Calculated properties

When a single H atom inserted into amorphous Ru$_{80}$P$_{20}$ (one structural model, bottleneck (highest saddle) of the easiest percolating pathway, distances to Ru: 1.69, 1.71, 1.75 Å, zero-point energy neglected) is calculated with DFT (r2SCAN) (remark: this method missed its lab check on diffusion barriers; for H in metallic glasses such barriers are mostly above the measured ones; a learned potential made the glass), the permeation activation energy (per atom, referenced to gas-phase H$_2$) is 0.69 eV and the E$_a$,diff is 0.63 eV.

We ran RPBE on rescaled r2SCAN geometries on a single O atom inserted into amorphous WSi$_2$ (mean of the supercells, without zero-point correction) (remark: not checked against measurements; the glass itself settled at a saddle, which makes this unsure; for H in metallic glasses such barriers are mostly above the measured ones; a learned potential made the glass) and found that its E$_a$ per atom for permeation from triplet O$_2$(g) is -0.10 eV.

We ran PBEsol on rescaled r2SCAN geometries on a single N atom inserted into amorphous Ta$_{50}$N$_{32}$O$_{18}$ (one structural model, bottleneck (highest saddle) of the easiest percolating pathway, distances to Ta: 2.01, 2.02, 2.10 Å, zero-point energy neglected) (remark: not checked against measurements; a cell of the glass isn't fully settled; the settled glass's own saddles weren't calculated, which makes the barrier unsure; exchange with the host's own atoms wasn't searched, and may be easier; for H in metallic glasses such barriers are mostly above the measured ones; a learned potential made the glass) and found that its permeation activation energy (per atom, referenced to gas-phase N$_2$) is -0.17 eV.

We ran DFT (r2SCAN) on a single N atom inserted into amorphous Al$_{60}$Ti$_{40}$ (in one cell, at the highest saddle of the easiest endless path, with nearby atoms Al 1.90, Al 1.95, Ti 1.95, Ti 2.18 Å away, without zero-point energy) (remark: not checked against measurements; for H in metallic glasses such barriers are mostly above the measured ones; a learned potential made the glass) and found that its permeation activation energy (per atom, referenced to gas-phase N$_2$) is -1.05 eV and its E$_a$,diff is 1.91 eV.

We ran RPBE on rescaled r2SCAN geometries on a single O atom inserted into amorphous Hf$_{41}$Si$_{11}$N$_{48}$ (mean of the supercells, without zero-point correction) (remark: not checked against measurements; an unconverged hop may be higher; the glass itself settled at a saddle, which makes this unsure; for H in metallic glasses such barriers are mostly above the measured ones; a learned potential made the glass) and found that its E$_a$ per atom for permeation from triplet O$_2$(g) is -2.06 eV.

We ran RPBE on rescaled r2SCAN geometries on an extra He atom in amorphous Ta4N5 (in one cell, at the highest saddle of the easiest endless path, with nearby atoms N 1.88, N 1.88, N 1.90, Ta 1.98, Ta 2.44, Ta 2.48 Å away, without zero-point energy) (remark: not checked against measurements; for H in metallic glasses such barriers are mostly above the measured ones; a learned potential made the glass) and found that its permeation activation energy per atom relative to He gas is 3.57 eV and its E$_a$,diff is 2.78 eV.

When a single He atom inserted into amorphous Ta$_{36}$Si$_{14}$N$_{50}$ (mean of the supercells, without zero-point correction) is calculated with DFT (r2SCAN) (remark: not checked against measurements; a cell of the glass isn't fully settled; the settled glass's own saddles weren't calculated, which makes the barrier unsure; for H in metallic glasses such barriers are mostly above the measured ones; a learned potential made the glass), the permeation activation energy per atom relative to He gas is 3.30 eV.

When a single Ar atom inserted into amorphous Ti$_{37}$Al$_{27}$C$_{36}$ (in one cell, at the highest saddle of the easiest endless path, with nearby atoms Al 2.55, Al 2.60, Al 2.65, Al 2.85, Al 3.07, Al 3.11, Al 3.22, Ti 3.45, Ti 3.56 Å away, without zero-point energy) is calculated with DFT (r2SCAN) (remark: not checked against measurements; for H in metallic glasses such barriers are mostly above the measured ones; a learned potential made the glass), the permeation activation energy per atom relative to Ar gas is 6.66 eV.

We ran PBEsol on rescaled r2SCAN geometries on a single S atom inserted into amorphous TiSi (one model cell, saddle point controlling the easiest unbounded migration path, neighbouring Si (2.20 Å) and Ti (2.25, 2.32, 2.33 Å), no ZPE) (remark: not checked against measurements; one hop may have a higher saddle; an unconverged hop may be higher; for H in metallic glasses such barriers are mostly above the measured ones; a learned potential made the glass) and found that its E$_a$ per atom for permeation from triplet S$_2$(g) is 0.33 eV.